monoclinic ordered SrHf$_{0.5}$Zr$_{0.5}$N$_2$ [#12], +4.5% [100] uniaxial strain, lateral dimensions fixed by HSE06@PBE → theoretical smallest direct gap 1.552 eV
trigonal indium gallium aluminum nitride InGaAlN$_3$ [#156] by DFT-PBEsol → unit-cell edge length a 3.268 angstrom, c lattice constant 16.07 angstrom, density 5.668 g/cm3, ⟨d$_{NN}$⟩ 1.960 angstrom, minimum first-shell distance around N 1.887 angstrom, maximum first-shell bond length around nitrogen 2.188 angstrom